{"formula": "threefold-coordinated Si atom (C_3≡Si•) near the interface of SiO2 on polar 4H-SiC faces", "case": "0.8 Å into the 4H-SiC from interface 1, the Si face, (0001), of 4H-SiC against SiO2, total charge 0, reaction: among the atoms of Si-H + H2S, a step that breaks Si-H and S-H and forms Si-H, Si-S and O-H", "xc": "r²SCAN+rVV10", "remark": "one path at one site in one model; not checked against measurements", "energy of the initial state relative to the neutral passivated site alone and H2S in the gas [eV]": 0.35, "energy of the final state relative to the neutral passivated site alone and H2S in the gas [eV]": 1.31}